When NbN metal gate on 1.4 nm of HfO₂ over a 0.8 nm SiO₂ interfacial layer (3 N introduced into the oxygen plane, 4 Hf into the contact plane, 4 C into the second plane) is calculated with PBEsol, the work of separation is 8.25 J/m².
When the WC-gated stack (high-k: 2.2 nm HfO₂, IL: 0.5 nm SiO₂) with the O plane co-doped with 1 C and 2 N is calculated with PBEsol rigid separation, the work of separation is 7.96 J/m².
We ran PBEsol rigid separation on the SiO₂(0.4 nm)/HfO₂(2.9 nm)/MoC structure whose capping and contact planes respectively contain 1 Al and 2 Ir and found that its work of separation is 3.33 J/m².
When the TiC/HfO₂ (1.8 nm)/SiO₂ (0.7 nm) gate stack with 1 Al in the cap plane, 2 N in the oxygen plane and 4 Al in the contact plane is calculated with PBEsol, the work of separation is 6.25 J/m².
We ran PBE on TiN-gated stack of 1.8-nm-thick HfO₂ on 0.4-nm-thick SiO₂ whose oxygen layer contains 3 N and whose contact plane contains 2 Pt and 2 Ru and found that its work of separation is 5.04 J/m².
We ran PBE on the ZrN/HfO₂/SiO₂ heterostructure (t_HfO₂ = 1.8 nm, t_SiO₂ = 0.7 nm) whose cap, oxygen and contact planes respectively contain 1 Ti, 3 vacant site(s) and 4 vacant site(s) and found that its work of separation is 8.98 J/m².